Simulation summary

* orthorhombic SrAl in Cmcm: DFT (r2SCAN) resistivity times mean free path along worst axis 35.6 ×10⁻¹⁶ Ω m²
* monoclinic MnCrBr6 in C2/m: r2SCAN+U+rVV10 resistivity times mean free path along worst axis 86.1 ×10⁻¹⁶ Ω m², spin polarisation of current 100 %
* tetragonal Hf3In in I4/mmm: DFT (r2SCAN) resistivity times mean free path along worst axis 33.0 ×10⁻¹⁶ Ω m²
* rhombohedral Ba8IrPt3 in R-3m: r2SCAN+rVV10 resistivity times mean free path along worst axis 41.4 ×10⁻¹⁶ Ω m²
* tetragonal La2Pd4CuSi3 in P-4m2: DFT (r2SCAN) resistivity times mean free path along worst axis 25.1 ×10⁻¹⁶ Ω m²
* Sr2Ag2Sn3 in Cmcm: DFT (r2SCAN) resistivity times mean free path along worst axis 47.6 ×10⁻¹⁶ Ω m²
* Sr2Ag2Al in Fdd2: DFT (r2SCAN) resistivity times mean free path along worst axis 38.5 ×10⁻¹⁶ Ω m²
* tetragonal TaNi15Ge4 in P4/mmm: DFT (r2SCAN) resistivity times mean free path along worst axis 104 ×10⁻¹⁶ Ω m²